First-principles data

orthorhombic SiSeS (I212121, no. 24); DFT-r2SCAN; volume 24.4 Å³/atom
rhombohedral Nb3Bi2Te5 (R3m, no. 160); DFT-HSE06; computed band gap 0.93 eV
monoclinic Nb2SiTe4 (P21/c, no. 14), no spin; r2SCAN+rVV10; volume 26.1 Å³/atom
monoclinic SnBaO2 (Cc, no. 9); DFT-r2SCAN; volume 19.7 Å³/atom
cubic Ga6Ba4O12Te (I-43m, no. 217); DFT-r2SCAN; density 4.48 g/cm³; energy above competing phases 27 meV/atom; cohesive energy 5.07 eV/atom
tetragonal BeHg3S4 (I-42m, no. 121); DFT-r2SCAN; electronic permittivity 7.92; lowest optical vibration at Γ 28 cm⁻¹; highest vibration at Γ, with the longitudinal shift 510 cm⁻¹; mean frequency of the polar vibrations 65 cm⁻¹
Cu3Mg2TaO6 (C2/m); r2SCAN+U; shear modulus 49.7 GPa; Young's modulus 133 GPa
monoclinic Na2Si2O5 (P21/c, no. 14); DFT-r2SCAN; magnetic moment 0.00 μB/atom
trigonal HfSc2Se6 (P-31m, no. 162); r2SCAN+rVV10; density 5.57 g/cm³; energy above competing phases 161 meV/atom; cohesive energy 4.94 eV/atom; states at Fermi level 0.49 per eV per atom
monoclinic NbTe3Br (C2/c, no. 15); r2SCAN+rVV10; shear modulus 10 GPa; Young's modulus 25 GPa
RbCuTe2Se2 (P212121); DFT-r2SCAN; formation energy -0.46 eV/atom
orthorhombic GaMnO3 (Pmma, no. 51), temperature: 300; DFT-HSE06 (remark: without scattering by spins); lattice thermal conductivity in its best direction at 300 K by the Boltzmann equation in HSE06 14.99 W/(m K); mean lattice thermal conductivity with one isotope of each element at 300 K by the Boltzmann equation in HSE06 8.29 W/(m K); lattice thermal conductivity along a at 300 K by the Boltzmann equation in HSE06 4.70 W/(m K); lattice thermal conductivity along b at 300 K by the Boltzmann equation in HSE06 14.99 W/(m K); lattice thermal conductivity along c at 300 K by the Boltzmann equation in HSE06 5.06 W/(m K)